Calculated properties

crystal	system	theory	remark	result
OH- and H-passivated Si(100)-2×1 with one of each per dimer, lined up on opposite sides of the dimer row	reaction O-H* + AlCl3 → O-AlCl2* + HCl (first ligand exchange), 1.18 nm² supercell	transition-state theory on RPBE//r2SCAN+rVV10	r2SCAN+rVV10 missed its lab check on barriers	base-10 logarithm of the forward reaction rate constant (s⁻¹) from the adsorbed complex at 100 °C 3.3; base-10 logarithm of the forward reaction rate constant (s⁻¹) from the adsorbed complex at 200 °C 5.3; base-10 logarithm of the forward reaction rate constant (s⁻¹) from the adsorbed complex at 300 °C 6.6; base-10 logarithm of the forward reaction rate constant (s⁻¹) from the adsorbed complex at 400 °C 7.5
otherwise clean silicon (001)-(2×1) surface	reaction I* + H* → HI(g) (recombinative desorption) at the two atoms of one dimer (Ge-I and Ge-H), 2.36 nm² surface cell	transition-state theory on rev-vdW-DF2//r2SCAN+rVV10	r2SCAN+rVV10 missed its lab check on barriers; the products lie above the transition state	log₁₀ of the first-order rate constant for barrier crossing at 400 °C, in s⁻¹ 2.7; log₁₀ of the first-order rate constant for barrier crossing at 600 °C, in s⁻¹ 5.2; log₁₀ of the first-order rate constant for barrier crossing at 800 °C, in s⁻¹ 6.7; log₁₀ of the first-order rate constant for barrier crossing at 1000 °C, in s⁻¹ 7.8
OH-terminated α-quartz SiO2(0001) (geminal silanols, 9.7 OH/nm²)	etch step (*O)SiCl3 + HCl(g) + H2O(g) → *OH + H2O(g) + SiCl4(g) (HCl breaking the last Si-O back bond, with H2O as the proton's relay; once the site has reacted with 1 HCl), 1.44 nm² surface cell	transition-state theory on HSE06-D3(BJ)//r2SCAN+rVV10	r2SCAN+rVV10 missed its lab check on barriers; a lower adsorbed state, with the proton already passed, may exist	log10 k (k in s⁻¹, reaction from the adsorbed state, 25 °C) -8.4; log10 k (k in s⁻¹, reaction from the adsorbed state, 250 °C) 0.6; log10 k (k in s⁻¹, reaction from the adsorbed state, 600 °C) 5.4
Ge(100)-(2×1), with one H on each dimer atom	etch step (*Ge)2(*GeH)GeH + HF(g) + H2O(g) → (*Ge)2GeHF + *GeH2 + H2O(g) (HF breaking the Ge-Ge dimer bond, with H2O as the proton's relay), 1.28 nm² cell	transition-state theory on HSE06-D3(BJ)//r2SCAN+rVV10	r2SCAN+rVV10 missed its lab check on barriers	log10 k (k in s⁻¹, reaction from the adsorbed state, 25 °C) -13.6; log10 k (k in s⁻¹, reaction from the adsorbed state, 250 °C) -2.7; log10 k (k in s⁻¹, reaction from the adsorbed state, 600 °C) 3.0
H-terminated Si(001)-(2×1) under +3.0% in-plane strain	reaction C (second layer) + Si (top layer) → C (top layer) + Si (second layer) (direct exchange between the top two layers; the two bonded atoms swap places directly, with no adatom or vacancy to help), 2.51 nm² surface cell	transition-state theory on RPBE//r2SCAN+rVV10	not checked against measurements; a spin crossing wasn't calculated; a structure isn't fully relaxed; its electronic state is in doubt	log₁₀ of the first-order rate constant for barrier crossing at 400 °C, in s⁻¹ -6.2; log₁₀ of the first-order rate constant for barrier crossing at 600 °C, in s⁻¹ -1.7; log₁₀ of the first-order rate constant for barrier crossing at 800 °C, in s⁻¹ 1.2; log₁₀ of the first-order rate constant for barrier crossing at 1000 °C, in s⁻¹ 3.1
bare amorphous HfO2	ligand transfer O* + SO2Cl2 → O-SO2Cl* + Cl*, which hands Cl to a top Hf atom (originally bonded to 5 O), 1.19 nm² cell	transition-state theory on HSE06-D3(BJ)//r2SCAN+rVV10	not checked against measurements; one patch of a glass that a learned potential made	log10 of the surface reaction rate constant in s⁻¹ at 150 °C, from the adsorbed state 6.4; log10 of the surface reaction rate constant in s⁻¹ at 250 °C, from the adsorbed state 7.5; log10 of the surface reaction rate constant in s⁻¹ at 350 °C, from the adsorbed state 8.2
(0001) face of β-Si3N4 bearing 6.0 NH2 and 6.0 NH per 100 Å²	reaction N-H* + SiH2(NHtBu)2 → N-SiH(NHtBu)2* + H2 (first ligand exchange), 1.50 nm² supercell	transition-state theory on HSE06-D3(BJ)//r2SCAN+rVV10 with a ωB97M-V cluster correction	r2SCAN+rVV10 missed its lab check on barriers; a higher saddle may lie on the way	base-10 logarithm of the forward reaction rate constant (s⁻¹) from the adsorbed complex at 100 °C -6.0; base-10 logarithm of the forward reaction rate constant (s⁻¹) from the adsorbed complex at 200 °C -2.2; base-10 logarithm of the forward reaction rate constant (s⁻¹) from the adsorbed complex at 300 °C 0.3; base-10 logarithm of the forward reaction rate constant (s⁻¹) from the adsorbed complex at 400 °C 2.0
(110) surface of tungsten carrying 0.9 Cl per nm² on the terrace	etch step *WOCl + *Cl → WOCl2(g) (the W is an adatom, and takes Cl from the terrace), 1.13 nm² surface cell	transition-state theory on RPBE//r2SCAN+rVV10	not checked against measurements; a higher saddle may lie on the way; a lower path may exist; the products lie above the transition state	log10 of the barrier-crossing rate constant in s⁻¹ at 25 °C -6.5; log10 of the barrier-crossing rate constant in s⁻¹ at 250 °C 1.9; log10 of the barrier-crossing rate constant in s⁻¹ at 600 °C 6.4